{"compound": "trigonal AlInGa2O6", "space_group": "P-3m1, #164", "method": "DFT (PBE)", "K0 [GPa]": 180}